GW (G₀W₀@PBE) predicts that cubic strontium zirconium oxide has a calculated E_g^dir of 5.229 eV.